PET-OMat-S (machine-learned potential) run on orthorhombic Ge2N2O (Cmc2_1), -0.8% (001) biaxial strain finished: E(ε) − E(0) = 0.683 meV per atom, mean in-plane stress (negative in compression) = -0.959 GPa
PBEsol run on tetragonal ordered CoGa0.5Al0.5 (P4/mmm) finished: V/N = 11.5 Å3/atom
PW91 run on trigonal ordered Cd0.5Mg0.5Te (P3m1) finished: bulk modulus B0 = 36 GPa
EAM (force field) run on Ni3Pd (P-6m2) finished: bulk modulus B0 = 141 GPa